| formula | space group | system | method | strain energy [meV/atom] | average in-plane normal stress (+ tensile, − compressive) [GPa] |
|---|---|---|---|---|---|
| Sc4AlN5 | C2/m | +3% biaxial strain in the (010) plane | PET-OMAD-S (machine-learned potential) | 26.74 | 12.89 |